First-principles data

HISS gives a pair made of a Si monovacancy and F replacing C (V(Si)–F(C)) in 4H-carborundum (space group P6_3mc) (on the hexagonal site of Si and the quasi-cubic site of C, magnetic moment 2 μB at charge +1 and 1 μB at charge 0, metastable configuration at charge 0) (remark: such values missed their lab check) an emission width at 0 K (electron capture at charge +1) of 0.45 eV and an emission width at 0 K (hole capture at charge 0) of 0.40 eV.
DD-r2SCAN gives a pair made of an O monovacancy and Nb replacing Hf (V(O)–Nb(Hf)) in m-hafnium(IV) oxide (oxygen site having 3 hafnium neighbours, mean distance 2.08 Å, excess of spin-up over spin-down worth 1 μB at charge -2 and 2 μB at charge -3, charge -2 relaxed to a metastable form) (remark: a lower electronic state was found; the spin is unsure; the host also self-traps holes; such values missed their lab check) an emission width at 0 K (hole capture at charge -3) of 0.43 eV.
HSE06 hybrid DFT gives Ag on Ga's site in beta-Ga2O3 (space group C2/m) (on the Ga site with 6 O neighbours at a mean 2.00 Å, net spin 1 μB at charge +1 and 2 μB at charge 0) (remark: such values missed their lab check) an emission width at 0 K (electron capture at charge +1) of 0.58 eV.
DD-r2SCAN gives O at a substitutional site (O(Ge)) in alpha-germanium (net spin moment: 1 μB for charge -1, 0 μB for charge -2) (remark: it has rearranged away from the named sites; such values missed their lab check) an emission width at 0 K (hole capture at charge -2) of 0.09 eV.
r2SCAN meta-GGA gives Cr replacing Si (Cr(Si)) in alpha-quartz silicon(IV) oxide (space group P3_221) (net spin moment: 1 μB for charge +1, 2 μB for charge 0) (remark: such values missed their lab check) an emission width at 0 K (electron capture at charge +1) of 0.68 eV.
HSE06 hybrid DFT predicts that a N-on-Si antisite defect (N(Si)) in beta-trisilicon tetranitride (net spin moment: 1 μB for charge -4, 0 μB for charge -5) (remark: one charge is never the lowest (negative U); the same atoms are lower as another defect; an unsure charge correction; such values missed their lab check) has an emission width at 0 K (hole capture at charge -5) of 0.44 eV.
HISS gives Au replacing Ga (Au(Ga)) in wurtzite gallium mononitride (space group P6_3mc) (net spin moment: 2 μB for charge 0, 1 μB for charge -1) (remark: such values missed their lab check) an emission width at 0 K (electron capture at charge 0) of 0.33 eV and an emission width at 0 K (hole capture at charge -1) of 0.31 eV.
r2SCAN meta-GGA predicts that Hg replacing Ga (Hg(Ga)) in InGaZnO4 (indium gallium zinc oxide) (space group P2/m) (ordered cations, spin moment of 0 μB in the +1 charge state and 1 μB in the 0 charge state) (remark: a lower electronic state was found; one charge would lose its carrier to a band; such values missed their lab check) has an emission width at 0 K (electron capture at charge +1) of 0.40 eV.